Simulation summary

Formula; Symmetry; Case; Method; Computed bandgap [eV]
La3AlS; Pm-3m, no. 221; -; optB88-vdW; 0.00
Ga3Al2Bi2Sb3; C2, no. 5; -; r2SCAN+D4; 0.34
BaSr3Te2Br4; Pm, no. 6; -; LDA (VWN); 2.58
Zn2Mg2SeTe3; R3m; on the lattice of Cd2Mg2SeTe3; HSE06 hybrid DFT; 1.97